1. Si-Si scission by HF2⁻(aq) (Si model cluster: SiHF2-SiH3), 3 further explicit waters, etchant at 1 mol/L, associative path: PBE0-D3(BJ)/SMD//B3LYP-D4 (remark: this method missed its lab check) ΔG(isolated reactants → IM3) at 25 °C (bond broken and new group on the center in IM3) 30.1 kJ/mol, G(product complex) − G(separated reactants) at 25 °C -119.0 kJ/mol
2. aqueous cleavage of the Si-O bond of SiF3-OAs(OH)2 (a cluster model of arsenic-doped oxide) by HF with H3O⁺, 3 further explicit waters, etchant at 1 mol/L, its parts already together, associative path: r²SCAN-D4/SMD//B3LYP-D4 (remark: this method missed its lab check) G_rel of the 3rd intermediate (adduct, T = 25 °C, zero at isolated reactants) 6.5 kJ/mol, ΔG(isolated reactants → Si–O cleavage TS4) at 25 °C 18.3 kJ/mol, G(product complex) − G(separated reactants) at 25 °C 0.6 kJ/mol
3. reaction Si(OH)3-OTi(OH)3 + HF + H3O⁺ (aqueous Si–O cleavage, Ti silicate cluster model), 3 further explicit waters, etchant at 1 mol/L, its parts already together, associative path: ωB97M-V/SMD//B3LYP-D4 (remark: this method missed its lab check; includes the metal's uptake of water; the metal may hold too few waters; forms with a further bridge, which can be much lower, were left out) G_rel of the 3rd intermediate (adduct, T = 25 °C, zero at isolated reactants) 17.3 kJ/mol, ΔG(TS4) vs. separated reactants (Si-O breaks, H transfer, 25 °C) 39.1 kJ/mol, G(product complex) − G(separated reactants) at 25 °C 3.3 kJ/mol
4. aqueous cleavage of the Ge-N bond of Ge(OH)3-NHGeH3 (a cluster model of germanium oxynitride) by OH⁻, 3 further explicit waters, etchant at 1 mol/L, associative path: r²SCAN-D4/SMD//B3LYP-D4 (remark: this method missed its lab check) G_rel of the 3rd intermediate (adduct, T = 25 °C, zero at isolated reactants) -3.3 kJ/mol, ΔG(isolated reactants → Ge–N cleavage TS4) at 25 °C 4.5 kJ/mol, G(product complex) − G(separated reactants) at 25 °C -25.2 kJ/mol
5. breaking of the Si-N bond by OH⁻(aq) in SiN_x modeled as the cluster Si(NH2)F2-N(SiH3)2, 3 further explicit waters, etchant at 1 mol/L, associative path: LC-ωPBE-D3(BJ)/SMD//B3LYP-D4 (remark: this method missed its lab check) G_rel of the 3rd intermediate (adduct, T = 25 °C, zero at isolated reactants) -54.5 kJ/mol, G_rel of the 4th intermediate (adduct, 25 °C, separated reactants as reference) 0.5 kJ/mol, free energy of TS5 (Si-N bond breaking) at 25 °C with respect to the separated reactants 9.1 kJ/mol, G(product complex) − G(separated reactants) at 25 °C -65.4 kJ/mol
6. acid hydrolysis of the Si–O bond in the SiO2 cluster model Si(OH)F2-OSi(OH)3 by aqueous H3O⁺, 3 further explicit waters, etchant at 1 mol/L, associative path: ωB97M-V/C-PCM//B3LYP-D4 (remark: this method missed its lab check; probably too high, as the hydronium must stay beside the bond) G_rel of the 3rd intermediate (adduct, T = 25 °C, zero at isolated reactants) 66.6 kJ/mol, ΔG(isolated reactants → Si–O cleavage TS4) at 25 °C 74.9 kJ/mol, G(product complex) − G(separated reactants) at 25 °C 51.1 kJ/mol
7. breaking of the Si-N bond by H2F3⁻(aq) in SiN_x modeled as the cluster SiF3-NHSiH3, 3 further explicit waters, etchant at 1 mol/L, associative path: LC-ωPBE-D3(BJ)/SMD//B3LYP-D4 (remark: this method missed its lab check) G_rel of the 3rd intermediate (adduct, T = 25 °C, zero at isolated reactants) -60.5 kJ/mol, fourth transition-state free energy with respect to infinitely separated reactants (hydrogen transfer, 25 °C) -47.8 kJ/mol, G_rel of the 4th intermediate (adduct, 25 °C, separated reactants as reference) -49.8 kJ/mol, free energy of TS5 (Si-N bond breaking) at 25 °C with respect to the separated reactants -17.5 kJ/mol, G(product complex) − G(separated reactants) at 25 °C -57.3 kJ/mol
8. aqueous Si–N bond cleavage in Si(NHSiH3)3-NH2 (Si3N4 cluster model) by H2O with the assistance of H3PO4, 3 further explicit waters, etchant at 1 mol/L, associative path: LC-ωPBE-D3(BJ)/SMD//B3LYP-D4 (remark: this method missed its lab check) G_rel of the 3rd intermediate (adduct, T = 25 °C, zero at isolated reactants) -12.7 kJ/mol, ΔG‡ of TS4 measured from the separated reactants at 25 °C (step with 2 H transfers) -7.7 kJ/mol, G_rel of the 4th intermediate (adduct, 25 °C, separated reactants as reference) -10.6 kJ/mol, free energy of TS5 (Si-O bond breaking) at 25 °C with respect to the separated reactants 21.1 kJ/mol, Gibbs energy change from the separated reactants to the fifth intermediate (adduct) at 25 °C -22.9 kJ/mol, G_rel of the 6th TS (Si–N bond scission, T = 25 °C, zero at separated reactants) -2.2 kJ/mol
9. aqueous Si–N bond cleavage in SiF3-NHSiH3 (Si3N4 cluster model) by H2O with the assistance of H2SO4, 3 further explicit waters, etchant at 1 mol/L, its parts already together, associative path: ωB97M-V/SMD//B3LYP-D4 (remark: this method missed its lab check) G_rel of the 3rd intermediate (adduct, T = 25 °C, zero at isolated reactants) -33.2 kJ/mol, G_rel of the 4th intermediate (adduct, 25 °C, separated reactants as reference) -13.1 kJ/mol, Gibbs energy of the fifth transition state relative to the separated reactants (Si-O breaks and H transfer, 25 °C) 10.4 kJ/mol, Gibbs energy change from the separated reactants to the fifth intermediate (adduct) at 25 °C -15.6 kJ/mol, G(product complex) − G(separated reactants) at 25 °C -39.5 kJ/mol
10. aqueous Si–N bond cleavage in Si(NH2)2F-NHSiH3 (Si3N4 cluster model) by H2O with the assistance of H3PO4, 3 further explicit waters, etchant at 1 mol/L, associative path: ωB97M-V/C-PCM//B3LYP-D4 (remark: this method missed its lab check) G_rel of the 3rd intermediate (adduct, T = 25 °C, zero at isolated reactants) -34.4 kJ/mol, ΔG‡ of TS4 measured from the separated reactants at 25 °C (step with 2 H transfers) -35.5 kJ/mol, G_rel of the 4th intermediate (adduct, 25 °C, separated reactants as reference) -57.3 kJ/mol, free energy of TS5 (Si-O bond breaking) at 25 °C with respect to the separated reactants 7.5 kJ/mol, Gibbs energy change from the separated reactants to the fifth intermediate (adduct) at 25 °C -42.8 kJ/mol, Gibbs energy of the sixth transition state relative to the separated reactants (Si-O forms, 25 °C) 0.5 kJ/mol
11. Si-N bond-breaking reaction in wet etching of silicon nitride by aqueous F⁻ (cluster model Si(NH2)2F-NHSiH3), 3 further explicit waters, etchant at 1 mol/L, associative path: DLPNO-CCSD(T)/CBS//B3LYP-D4 plus ωB97M-V/SMD solvation (remark: this method missed its lab check) G_rel of the 3rd intermediate (adduct, T = 25 °C, zero at isolated reactants) 36.5 kJ/mol, fourth transition-state free energy with respect to infinitely separated reactants (hydrogen transfer, 25 °C) 57.3 kJ/mol, G_rel of the 4th intermediate (adduct, 25 °C, separated reactants as reference) 55.5 kJ/mol, free energy of TS5 (Si-N bond breaking) at 25 °C with respect to the separated reactants 68.3 kJ/mol, G(product complex) − G(separated reactants) at 25 °C -10.0 kJ/mol